An O atom (bonded to 1 In and 2 Zn; 3.22 Å from the defect) at an O vacancy holding one H (charge +1; as H on metal; the missing O was bonded to 1 In, 2 Ga and 1 Zn; nearest metals Ga at 1.7 Å, In at 2.5 Å, Ga at 2.6 Å, Zn at 2.7 Å and Ga at 3.4 Å) in amorphous InGaZnO4 of low density (5.53 g/cm³) was studied in DFT-r2SCAN (remark: not checked against measurements; a learned potential made the glass; without the cell's charged background, about 0.2 eV higher per unit of positive charge; with the core hole its sign may differ), where its initial-state O 1s binding energy relative to the average for oxygen in the defect-free film equals -0.29 eV and its ΔE_B(O 1s, initial state) with respect to the same site in the defect-free cell equals 0.11 eV.